DFT results

orthorhombic CuMoO4 (copper molybdate) (Cmcm, No. 63)
functional: r²SCAN and HSE06
ν of the strongest IR band: 671 cm^-1
maximum IR mode intensity: 1762 km/mol
IR intensity summed over all modes: 3862 km/mol
highest polar longitudinal optical phonon frequency: 999 cm^-1

monoclinic Ga3AlN4 (Cm, No. 8)
functional: r²SCAN
ν of the strongest IR band: 556 cm^-1
maximum IR mode intensity: 2185 km/mol
IR intensity summed over all modes: 7485 km/mol
highest polar longitudinal optical phonon frequency: 796 cm^-1

rhombohedral SrLaON (R3m, No. 160)
functional: r²SCAN
ν of the strongest IR band: 167 cm^-1
maximum IR mode intensity: 2810 km/mol
IR intensity summed over all modes: 4772 km/mol
highest polar longitudinal optical phonon frequency: 508 cm^-1

orthorhombic BaB2Se4 (Cccm, No. 66)
functional: r²SCAN+rVV10 and r²SCAN
ν of the strongest IR band: 528 cm^-1
maximum IR mode intensity: 1664 km/mol
IR intensity summed over all modes: 2541 km/mol
highest polar longitudinal optical phonon frequency: 623 cm^-1

rhombohedral RbCeS2 (R-3m, No. 166)
functional: r²SCAN+rVV10 and HSE06
ν of the strongest IR band: 174 cm^-1
maximum IR mode intensity: 1149 km/mol
IR intensity summed over all modes: 1410 km/mol
highest polar longitudinal optical phonon frequency: 290 cm^-1

monoclinic SrTiSiO5 (C2/c, No. 15)
functional: r²SCAN
ν of the strongest IR band: 73 cm^-1
maximum IR mode intensity: 2688 km/mol
IR intensity summed over all modes: 11902 km/mol
highest polar longitudinal optical phonon frequency: 983 cm^-1

antifluorite potassium selenide (Fm-3m, No. 225)
functional: r²SCAN+rVV10 and r²SCAN
ν of the strongest IR band: 130 cm^-1
maximum IR mode intensity: 267 km/mol
IR intensity summed over all modes: 267 km/mol
highest polar longitudinal optical phonon frequency: 173 cm^-1

monoclinic CaTeO3 (calcium tellurite) (P21, No. 4)
functional: r²SCAN
ν of the strongest IR band: 690 cm^-1
maximum IR mode intensity: 296 km/mol
IR intensity summed over all modes: 2672 km/mol
highest polar longitudinal optical phonon frequency: 805 cm^-1